First-principles data

At the r2SCAN+rVV10 level, As4Mg4Sn (space group P-43m, #215) shows a mass density of 3.77 g cm⁻³, an energy relative to the most stable decomposition products of 192 meV atom⁻¹, a cohesive energy E_c of 2.97 eV per atom and a density of states at the Fermi level of 0.17 per eV per atom.
At the r2SCAN+U+rVV10 level, Cu4O5 (space group C2, #5) shows a magnetization M of 0.0 Bohr magnetons per atom.
According to r²SCAN, the (010) surface of BiLaO3 (space group Pnma, #62) (remark: perhaps lowered by a distortion) has a specific surface energy of 0.3 J/m^2.
According to r²SCAN, Al3Ra (space group Cmcm, #63) (NM calculation) has an E_form of -0.1 eV per atom.
According to r2SCAN+rVV10, CdCuMgS4Tl (space group I-4, #82) has a magnetization M of 0.0 Bohr magnetons per atom.
At the r²SCAN level, Ge3Lu5 (space group I4/mcm, #140) shows a cell volume per atom of 23 Å³/atom.
According to r²SCAN, Co5Ni (space group P-62m) has a magnetization M of 1.6 Bohr magnetons per atom.
At the r²SCAN level, CsHf9N12 (space group P31m) shows an E_form of -1.7 eV per atom.
At the r2SCAN+rVV10 level, MoO10TiV2 (space group P4/n, #85) shows a bulk modulus of 43 GPa.
According to r2SCANh, γ-Ge3N4 (space group Fd-3m, #227) has a magnetization M of 0.0 Bohr magnetons per atom.
At the r2SCAN+U level, GaMo7Si15AsO48 (space group P1) (remark: the magnetic order is undecided) shows a magnetization M of 0.0 Bohr magnetons per atom.
According to r²SCAN, Cr2O9Te3 (space group P-3c1, #165) (remark: the magnetic order is undecided) has a magnetization M of 0.0 Bohr magnetons per atom.
According to the study of a defect (r2SCAN+rVV10, against HSE06's band edges), Br on Se's site in AgZnInSe3 (space group Cm) has an E_form (mid-gap Fermi level, growth conditions favoring the defect) of 0.52 eV.
According to r²SCAN, O11SrTa4 (space group P6322, #182) has a shear elastic modulus of 37 GPa and a Young modulus of 103 GPa.
According to r²SCAN, cristobalite-type NOP (space group I212121, #24) has a cell volume per atom of 12 Å³/atom.
According to r²SCAN, CFe2Ga2Pa (space group P4/mmm, #123) has a mass density of 9.68 g cm⁻³, an energy relative to the most stable decomposition products of 67 meV atom⁻¹, a cohesive energy E_c of 5.03 eV per atom and a density of states at the Fermi level of 0.52 per eV per atom.
At the r2SCAN+rVV10 level, AlMoSb11As11Te36 (space group P1) shows a shear elastic modulus of 16 GPa and a Young modulus of 39 GPa.
According to r²SCAN, K2InIO6 (space group Fm-3m) has a magnetization M of 0.0 Bohr magnetons per atom.
According to PBEsol, Cs2Rh2Cu4P5 (space group I4/mmm) has a cell volume per atom of 19 Å³/atom.
According to r2SCAN+rVV10, CsSc10Hf4Te24 (space group C2/m) has a magnetization M of 0.0 Bohr magnetons per atom.
According to r²SCAN, the (0001) surface of Ge2KLa4NaTe3 (space group P3m1, #156) has a specific surface energy of 0.1 J/m^2.
At the r²SCAN level, Dy5Ga3O12 (space group Ia-3d) shows a mass density of 7.82 g cm⁻³ and an energy relative to the most stable decomposition products of 34 meV atom⁻¹.
At the r²SCAN level, Cu in an interstitial position (Cu_i) in Ga2Li6S12WZn3 (space group P222, #16) (remark: may include the filling of a band) shows a Cu binding energy (one added atom) of -0.08 eV.
At the r2SCAN+rVV10 level, AcNbO4 (space group I41/a, #88) shows a cell volume per atom of 15 Å³/atom.